First-principles data

## Cd2HgSeTe2 in C2, monoclinic, arsenic-on-tellurium substitution, 1 out of 8
r²SCAN+D3(BJ)-ATM+SOC results
remark: doubtful: it includes the strain energy of another functional's geometry
substitution energy: 1.19 eV

## CuAu-ordered CuAlSe2, lead-on-copper substitution, 1 out of 8
MS-B86bl results
remark: doubtful: it includes the strain energy of another functional's geometry
substitution energy: 1.16 eV

## Ti3Co2 in P4/mmm, tetragonal, nickel-on-cobalt substitution (13-fold site), 1 out of 16
r2SCAN meta-GGA results
remark: doubtful
substitution energy: 0.15 eV

## AgCuPS4 in I-4, tetragonal, arsenic-on-phosphorus substitution, 1 out of 5
r²SCAN+D3(BJ)-ATM results
substitution energy: 1.08 eV

## ZrRhSn in P-62c, hexagonal, bismuth-on-tin substitution, 1 out of 12
r2SCAN meta-GGA results
substitution energy: 0.88 eV

## Ag2PO4 in Fddd, orthorhombic, sulfur-on-phosphorus substitution, 1 out of 6
BEEF-vdW results
remark: doubtful: it includes the strain energy of another functional's geometry
substitution energy: 2.31 eV

## Mg3La4 in Cmmm, Sn substituting for Mg, 1 in 12
DFT-LDA results
remark: doubtful: it includes the strain energy of another functional's geometry
substitution energy: -1.60 eV

## Bi2CuO4 in P4/ncc, tetragonal, molybdenum-on-bismuth substitution, 1 out of 8
AM05 results
remark: not the ground state; doubtful: it includes the strain energy of another functional's geometry
substitution energy: -1.52 eV

## Mg2VI6 in P-1, triclinic, chlorine-on-iodine substitution (next to 3 Mg), 1 out of 24
r²SCAN+D3(BJ) results
substitution energy: -0.93 eV

## Ba2NiSbO6 in Fm-3m, cubic, silicon-on-antimony substitution, 1 out of 4
r²SCAN+SOC results
substitution energy: -1.03 eV

## Pb3O4 in P42/mbc, tetragonal, chromium-on-lead substitution (6-fold site), 1 out of 12
r2SCAN meta-GGA results
remark: doubtful
substitution energy: -2.89 eV

## OsSi2 in Cmce, Mn substituting for Os (site 2 of 2), 1 in 8
DFT (PBEsol) results
substitution energy: 0.47 eV